Simulation summary

PBEsol+D3 run on Ga3PAs2(100) slab (I-4m2), 5.9 Å film finished: ionization potential (IP) = 5.07 eV
PBEsol run on ordered PbS0.5Se0.5(11-20) slab (P3m1), 5.0 Å film finished: ionization potential (IP) = 4.54 eV